Calculated properties

Li2ZnSnSe4 in Pc, (032) surface | r2SCAN+rVV10 (remark: perhaps lowered by a distortion) | specific surface energy 0.45 J/m2
Mn11Sn8(100) surface in Pnma | r²SCAN | specific surface energy 0.81 J/m2